formula	case	method	remark	result
near-interfacial V_O defect with one N atom added, a-SiO₂ on a-InGaZnO₄	z = 1.3 Å into amorphous InGaZnO₄, with z = 0 at interface 1	HSE	one site in one model; one charge is only metastable; the glass itself may hold the carrier; the passivant doesn't stay bonded at the defect; includes a wider rearrangement of the stack; an unsure charge correction; this method missed its lab check	transition level above valence band of amorphous InGaZnO4 (+4/+3) 2.68 eV
near-interfacial V_Al defect with one H atom added, a-Al₂O₃ on a-InGaZnO₄	z = 1.8 Å into amorphous Al₂O₃, with z = 0 at interface 1	HISS	one site in one model; the passivant doesn't stay bonded at the defect; its depth differs with its charge; the same calculation in HSE06 missed its lab check	transition level above valence band of amorphous InGaZnO4 (0/-2) 1.82 eV
Sn replacing Ga near the interface of an amorphous HfO₂ layer on amorphous InGaZnO₄	z = 1.2 Å into amorphous InGaZnO₄, with z = 0 at interface 1	TASK	one site in one model; a metastable level in HSE06; the glass itself may hold the carrier; includes a wider rearrangement of the stack; the same calculation in HSE06 missed its lab check	transition level above valence band of amorphous InGaZnO4 (0/-1) 1.70 eV